Calculated properties

r2SCAN meta-GGA predicts that Co3S4 (C2/m) has a splitting between the top valence band and the next same-spin band of 0.32 eV. r2SCAN+U predicts that magnesium niobium molybdenum oxide (MgNbMoO$_6$) (#102) has an electron effective mass m* of 2.20 m₀. r2SCAN meta-GGA gives SrRhGa (P4/nmm) a density of states at the Fermi level of 0.21 per eV per atom. r2SCAN+rVV10 gives SnO (tin(II) oxide) (#64) a number of 5s electrons per tin atom in filled states of 1.5, a band center ε_5s − E$_{VBM}$ of occupied Sn states of -4.70 eV, a number of 5p electrons per tin atom in filled states of 1.3, a band center ε_5p − E$_{VBM}$ of occupied Sn states of -3.36 eV, a number of 2p electrons per oxygen atom in filled states of 4.9 and a band center ε_2p − E$_{VBM}$ of occupied O states of -3.92 eV. r2SCAN meta-GGA gives SrRh$_6$SiAs$_3$ (#187) a V/N of 15 A^3/atom. r2SCAN meta-GGA gives calcium chromium ruthenium phosphide (CaCrRuP$_2$) (#119) a calcium 3d density of states at the Fermi energy per eV per calcium atom of 0.19, a chromium 3d density of states at the Fermi energy per eV per chromium atom of 0.35, a ruthenium 4d density of states at the Fermi energy per eV per ruthenium atom of 0.39 and a phosphorus 3p density of states at the Fermi energy per eV per phosphorus atom of 0.12. r2SCAN meta-GGA gives BaGa3Al (I4mm) a B$_0$ of 54 GPa. r2SCAN meta-GGA gives TiNb$_{12}$Al$_3$ intermetallic (#47) an elastic stiffness C11 of 267 GPa, an elastic stiffness C12 of 121 GPa, an elastic stiffness C13 of 114 GPa, an elastic stiffness C22 of 252 GPa, an elastic stiffness C23 of 120 GPa and an elastic stiffness C33 of 267 GPa. r2SCAN+rVV10 gives rubidium yttrium mercury bromide (RbYHgBr$_6$) (#163) a ΔE$_f$ of -1.6 eV/atom. r2SCAN meta-GGA gives LiNbTe$_3$O$_{12}$ (#3) an electron effective mass m* of 0.61 m₀. r2SCAN+rVV10 gives La$_4$InSbN (#63) a first-neighbor distance r(La–N) of 2.49 Å, a first-neighbor distance r(La–Sb) of 3.28 Å and a first-neighbor distance r(La–In) of 3.30 Å. r2SCAN meta-GGA predicts that yttrium tantalum rhodium germanide (Y$_2$TaRh$_4$Ge$_3$) (#115) has a reflectivity at 450 nm of 45 %, a reflectivity at 550 nm of 45 %, a reflectivity at 633 nm of 49 % and a reflectivity at 650 nm of 49 %. r2SCAN meta-GGA predicts that ErMnNi$_4$ intermetallic (#216) has a 400–700 nm absorption cross section per volume of a sphere in water in the small-particle limit of 18 μm²/μm³ and a 700–1350 nm absorption cross section per volume of a sphere in water in the small-particle limit of 3.5 μm²/μm³. r2SCAN+U gives BaLaCuCoO$_5$ (#99) a K/G of 2.09, a longitudinal sound velocity of 5.65 km s⁻¹, a speed of sound (transverse waves) of 3.06 km s⁻¹, a Debye sound velocity v$_D$ of 3.41 km s⁻¹, a θ$_D$ of 428 K and a minimum lattice thermal conductivity of 1.2 W/m-K. r2SCAN meta-GGA gives YScRh$_2$Ga$_4$ intermetallic (#38) an intraband plasma frequency of 4.69 eV, a root-mean-square Fermi velocity of 4.95 ×10⁵ m/s, a resistivity–mean free path product (ρλ) of 11.9 ×10⁻¹⁶ Ω m², a minimum plasma frequency of 4.26 eV, a maximum plasma energy ħω_p of 5.26 eV and a figure of merit ρλ along the optimal transport axis of 9.89 ×10⁻¹⁶ Ω m². r2SCAN meta-GGA gives Ni$_8$Zn intermetallic (#139) a density of states at the Fermi level of 1.10 per eV per atom.